- Ag2Au2In (C2/c), (010) surface: DFT (r2SCAN) surface energy γ 0.79 J/m2